Calculated properties

Task: estimate the r2SCAN result for LiScAs (space group No. 194).
Answer: total magnetic moment per atom 0.0 μ_B/atom